[HSE] Si vacancy with added 3 H near the interface of amorphous SiO2 on amorphous InGaZnO4, 1.8 Å deep in a-SiO2, measured from interface 1 (remark: one site in one model; includes a wider rearrangement of the stack; not checked against measurements): dissociation energy into 3 separate interstitial H atoms 4.1 Å into amorphous SiO2 (positive if bound), Fermi level at the valence band maximum of amorphous InGaZnO4 = -0.39 eV, binding energy relative to 3 separated H interstitials 4.1 Å deep in amorphous SiO2 (positive for binding), with the Fermi level at the a-InGaZnO4 midgap = 2.66 eV